Simulation summary

| formula | method | result |
|---|---|---|
| Na2Te(111)/CaGa2As2(11-20) stack | r2SCAN+rVV10 | work per unit area to separate the interface into two free surfaces 0.57 J m-2; minimum atom–atom distance between film and substrate 2.76 Å; interface dipole Δ -1.52 eV |
| Si(001) contacted by GdSi2, with segregated Ti | r²SCAN | energy per unit interface area 0.55 J m-2 |
| Tl(10-10)/Pd(100) stack | r2SCAN+rVV10 | work per unit area to separate the interface into two free surfaces 2.72 J m-2; minimum atom–atom distance between film and substrate 2.70 Å; work function of Tl minus that of Pd -1.59 eV |
| Fm-3m SrO(100) on Fd-3m C(100) | r2SCAN+rVV10 | work per unit area to separate the interface into two free surfaces 0.59 J m-2; minimum atom–atom distance between film and substrate 2.98 Å; interface dipole Δ -1.10 eV |